Computed values

| formula | symmetry | theory | formation energy [eV per atom] |
|---|---|---|---|
| ScAuSi | P-6m2 | r2SCAN | -0.8 |
| Zr2CoRhAs2 | Pm | r2SCAN | -1.0 |
| monoclinic Ba2EuIrO6 | C2/m, no. 12 | r2SCAN | -2.4 |
| cubic S3Sc3Se | I4132, no. 214 | r2SCAN | -2.1 |
| cubic O6TeThTl2 | Fm-3m, no. 225 | r2SCAN | -1.9 |
| monoclinic Hf2In3Ti4 | C2/m, no. 12 | r2SCAN | -0.2 |
| Mg8Pd2Sn | C2/m | r2SCAN | -0.3 |
| Li4Mn3VS8 | R-3m | r2SCAN | -1.2 |
| La4GeSbTe2 | P2/m | r2SCAN+rVV10 | -1.6 |
| CuFe2Ti3(PO4)6 | P1 | r2SCAN+U | -2.5 |
| Ba2Ga5Al3 | P-4m2 | r2SCAN | -0.4 |
| BaTiF6 | R-3m | r2SCAN | -4.0 |
| orthorhombic In5Rh6Zr | Cmmm, no. 65 | r2SCAN | -0.6 |
| orthorhombic KS3ScZn | Cmcm, no. 63 | r2SCAN | -1.7 |
| orthorhombic Ca3Ni2Si3 | Cmcm, no. 63 | r2SCAN | -0.5 |
| ZnIn5Te8 | C2 | r2SCAN+rVV10 | -0.4 |